Simulation summary

formula, symmetry, case, method, remark, result
YbCu2Si2, -, "(100) film, about 8 Å thick, with Au for the outermost Cu", HSE06 hybrid DFT, -, mean density of states in a window of roughly ±0.2 eV centred on EF 0.353 states/eV per atom
V2TiC2, "R-3m, #166", "(11-20) slab, 7.3 Å thin film", r2SCAN+D3(BJ), -, mean density of states in a window of roughly ±0.2 eV centred on EF 0.606 states/eV per atom
Ga4ZnMg3, "Immm, #71", -, r2SCAN+SOC, -, mean density of states in a window of roughly ±0.2 eV centred on EF 0.323 states/eV per atom
Ni2MoGe3, Pmc21, "(110) surface, 9.8 Å film", DFT (PBEsol), -, mean density of states in a window of roughly ±0.2 eV centred on EF 0.477 states/eV per atom
Cu2AgNi, "I4/mmm, #139", "(100) slab, 7.5 Å thin film", r2SCAN meta-GGA, doubtful, mean density of states in a window of roughly ±0.2 eV centred on EF 0.567 states/eV per atom
YPdAs2, P4/nmm, "(101) surface, 11.1 Å film", HSE06 hybrid DFT, -, mean density of states in a window of roughly ±0.2 eV centred on EF 0.400 states/eV per atom
La2ZnSi, P21/m, "(010) surface, 8.2 Å film", HSE06 hybrid DFT, -, mean density of states in a window of roughly ±0.2 eV centred on EF 0.763 states/eV per atom
HfSc2P2, "P4/mbm, #127", "(101) slab, 12.7 Å thin film", DFT (PBEsol), -, mean density of states in a window of roughly ±0.2 eV centred on EF 0.836 states/eV per atom
RhSn2, I4/mcm, "(101) surface, 8.5 Å film", HISS, doubtful, mean density of states in a window of roughly ±0.2 eV centred on EF 0.450 states/eV per atom
PtVB, "Cmcm, #63", "(001) slab, 10.2 Å thin film", DFT (PBEsol), -, mean density of states in a window of roughly ±0.2 eV centred on EF 0.826 states/eV per atom
Zn2Cu4Y3, "C2/m, #12", -, DFT-LDA, -, mean density of states in a window of roughly ±0.2 eV centred on EF 0.718 states/eV per atom
Au5PdCa6, "Cmmm, #65", "(010) slab, 15.1 Å thin film", TM, -, mean density of states in a window of roughly ±0.2 eV centred on EF 0.624 states/eV per atom
MnB4, "Pnnm, #58", -, DFT-LDA, -, mean density of states in a window of roughly ±0.2 eV centred on EF 0.197 states/eV per atom; degree of spin polarisation around EF -11.14 %; max. atomic spin moment ms 0.570 Bohr magnetons
Sc4FeAl3, P4/mmm, -, HSE06 hybrid DFT, -, mean density of states in a window of roughly ±0.2 eV centred on EF 0.241 states/eV per atom
TiNi2Cu, P4/mmm, -, HSE12, -, mean density of states in a window of roughly ±0.2 eV centred on EF 0.235 states/eV per atom; avg. Fermi velocity vF 6.719 10⁵ m/s
AgPt2Te3, "P-3m1, #164", "(0001) slab, 10.3 Å thin film", r2SCAN+SOC, -, mean density of states in a window of roughly ±0.2 eV centred on EF 0.256 states/eV per atom
Sn2Ga3PtY3, "P-62m, #189", -, SG4, -, mean density of states in a window of roughly ±0.2 eV centred on EF 0.463 states/eV per atom
ScNbGe, P4/nmm, "(001) surface, 7.4 Å film", DFT-LDA, -, mean density of states in a window of roughly ±0.2 eV centred on EF 1.034 states/eV per atom
AgRu2Y4, "R-3m, #166", -, DFT (PBEsol), -, mean density of states in a window of roughly ±0.2 eV centred on EF 0.477 states/eV per atom
CuCo3Nb2, "Ama2, #40", "(010) slab, 8.2 Å thin film", r2SCAN meta-GGA, -, mean density of states in a window of roughly ±0.2 eV centred on EF 0.745 states/eV per atom; degree of spin polarisation around EF -5.16 %; max. atomic spin moment ms 1.998 Bohr magnetons
InRh3Mg2, "P4/mmm, #123", "(110) slab, 4.4 Å thin film", HSE06 hybrid DFT, -, mean density of states in a window of roughly ±0.2 eV centred on EF 0.433 states/eV per atom
PtTe, "P42/mmc, #131", -, r2SCAN+SOC, -, mean density of states in a window of roughly ±0.2 eV centred on EF 0.091 states/eV per atom
Ga5NiPdSr, "Imm2, #44", "(010) slab, 17.8 Å thin film", HSE06 hybrid DFT, -, mean density of states in a window of roughly ±0.2 eV centred on EF 0.317 states/eV per atom
Co8Mo, "I4/mmm, #139", "(001) slab, 3.5 Å thin film", DFT (PBEsol), -, mean density of states in a window of roughly ±0.2 eV centred on EF 1.512 states/eV per atom; degree of spin polarisation around EF -44.75 %; max. atomic spin moment ms 1.493 Bohr magnetons
ZnHf2Si, -, "film, in (010) orientation,, thickness t ≈ 9 Å (ordered-cell indices), Cd substitution at the outermost Zn sites", DFT (PBEsol), -, mean density of states in a window of roughly ±0.2 eV centred on EF 0.885 states/eV per atom
Ir3Y2LaMg3, "Amm2, #38", "(010) slab, 6.3 Å thin film", HSE12, -, mean density of states in a window of roughly ±0.2 eV centred on EF 0.372 states/eV per atom
Ga4YMg2, "C2/c, #15", "(100) slab, 8.1 Å thin film", DFT (PBEsol), -, mean density of states in a window of roughly ±0.2 eV centred on EF 0.639 states/eV per atom
Al6FeSi2, "P-62m, #189", "(10-10) slab, 11.5 Å thin film", DFT-LDA, -, mean density of states in a window of roughly ±0.2 eV centred on EF 0.274 states/eV per atom
FePt2Ni6, C2/m, "(001) surface, 14.4 Å film", r2SCAN meta-GGA, -, mean density of states in a window of roughly ±0.2 eV centred on EF 0.893 states/eV per atom; degree of spin polarisation around EF -68.47 %; max. atomic spin moment ms 3.201 Bohr magnetons
Co3Ta, "P63/mmc, #194", "(0001) slab, 6.2 Å thin film", DFT (PBEsol), -, mean density of states in a window of roughly ±0.2 eV centred on EF 1.044 states/eV per atom; degree of spin polarisation around EF -74.76 %; max. atomic spin moment ms 1.020 Bohr magnetons
Al8Ir2Ge, "C2/m, #12", "(010) slab, 7.1 Å thin film", rev-vdW-DF2, -, mean density of states in a window of roughly ±0.2 eV centred on EF 0.370 states/eV per atom
2H-NbTe2, P63/mmc, "sheet, 3 layers", HSE06+D3(BJ), -, mean density of states in a window of roughly ±0.2 eV centred on EF 0.784 states/eV per atom